Calculated properties

tetragonal (P42/nmc) ZrO2:Pr with Pr at a cation-site fraction of 6.25% and compensating V_O at an O-site fraction of 1.56%, stress-free, one quasi-random Zr30Pr2O63 cell | r2SCAN+rVV10 (remark: not checked against measurements) | Hill bulk modulus: 184 GPa | Hill shear modulus: 69 GPa
Zr-doped t-HfO2 (P42/nmc, 25% Zr on cation sites), stress-free, one quasi-random Hf24Zr8O64 cell | r2SCAN+rVV10 (remark: not checked against measurements) | Hill bulk modulus: 206 GPa | Hill shear modulus: 75 GPa
tetragonal (P42/nmc) Hf0.5Zr0.5O2:Mn with Mn at a cation-site fraction of 6.25% and compensating V_O at an O-site fraction of 3.12%, stress-free, one quasi-random Hf15Zr15Mn2O62 cell | r2SCAN+rVV10 (remark: not checked against measurements) | Hill bulk modulus: 196 GPa | Hill shear modulus: 67 GPa
Y-doped, O-deficient Pca2_1 Hf0.5Zr0.5O2 with Y on 6.25% of cation sites and O vacancies on 1.56% (charge-compensating) plus 3.12% (uncompensated) of the O sites, stress-free, one quasi-random Hf15Zr15Y2O61 cell | r2SCAN+rVV10 (remark: not checked against measurements) | Hill bulk modulus: 205 GPa | Hill shear modulus: 100 GPa
polar orthorhombic (Pca21) HfO2 with Si on 12.5% of the cation sites, with the dopants filling adjacent cation planes in turn, normal to the polar phase's a axis, stress-free, Hf28Si4O64 cell | hybrid DFT (HSE06) (remark: not checked against measurements) | Hill bulk modulus: 206 GPa | Hill shear modulus: 101 GPa
(Sc, Nb) co-doped monoclinic ZrO2 (P21/c) with 3.12% Sc and 3.12% Nb on the cation sites, stress-free, one quasi-random Zr30ScNbO64 cell | r2SCAN+rVV10 (remark: not checked against measurements) | Hill bulk modulus: 168 GPa | Hill shear modulus: 93 GPa
Pca2₁ Hf0.5Zr0.5O2 with 3.12% Ca on cation sites, compensated by vacancies on 1.56% of O sites, stress-free, one quasi-random Zr16Hf15CaO63 cell | DFT (PBEsol) (remark: not checked against measurements) | Hill bulk modulus: 209 GPa | Hill shear modulus: 101 GPa
Ba-doped m-ZrO2 (P21/c), 6.25 cat% Ba, with 3.12% compensating O vacancies, stress-free, one quasi-random Zr30Ba2O62 cell | r2SCAN+rVV10 (remark: not checked against measurements) | Hill bulk modulus: 149 GPa | Hill shear modulus: 86 GPa
P42/nmc tetragonal HfO2 containing 12.5% lanthanum and 12.5% niobium on the metal sites, stress-free, one quasi-random Hf24La4Nb4O64 cell | r2SCAN+rVV10 (remark: not checked against measurements; the tetragonal cell is distorted, and is tetragonal only on average) | Hill bulk modulus: 181 GPa | Hill shear modulus: 40 GPa
polar orthorhombic (Pca21) HfO2 with Y on 6.25% of the cation sites, Sc on 6.25% of the cation sites and compensating vacancies on 3.12% of the O sites, stress-free, one quasi-random Hf28Y2Sc2O62 cell | DFT (PBEsol) (remark: not checked against measurements) | Hill bulk modulus: 210 GPa | Hill shear modulus: 96 GPa
tantalum- and nitrogen-doped tetragonal ZrO2 (space group P42/nmc) with Ta on 12.5% of the cation sites and N on 6.25% of the anion sites, stress-free, one quasi-random Zr28Ta4O60N4 cell | r2SCAN+rVV10 (remark: not checked against measurements) | Hill bulk modulus: 174 GPa | Hill shear modulus: 61 GPa
yttrium- and hydrogen-doped tetragonal Hf0.5Zr0.5O2 (space group P42/nmc) with Y on 3.12% of the cation sites and H on 1.56% of the anion sites, stress-free, one quasi-random Zr16Hf15YO63H cell | r2SCAN+rVV10 (remark: not checked against measurements) | Hill bulk modulus: 197 GPa | Hill shear modulus: 72 GPa